1. gaseous SiMe3(hfac), name: (hexafluoroacetylacetonato)trimethylsilane: ωB97X-D3(BJ) Hirshfeld partial charge on silicon 0.45 e, charge per CH3 ligand (Hirshfeld) -0.08 e, total Hirshfeld charge on the hfac ligand -0.22 e